Simulation summary

Crystal & Space group & Case & Theory & Remark & Surface energy [J/m2] \\
\hline
NbP & I41md & (110) surface, 10.6 Å film & GGA-PBE & doubtful: it includes the strain energy of another functional's geometry & 2.16 \\
TiW4 (100) & C2/m & d_slab = 19.4 Å & GGA-PBE & - & 3.41 \\
PdIn2 (010) & I4/mmm & d_slab = 3.7 Å & optB88-vdW & - & 0.71 \\
SbBN2 & R3m & (11-20) surface, 8.6 Å film & PBE+D3 & doubtful: it includes the strain energy of another functional's geometry & -2.93 \\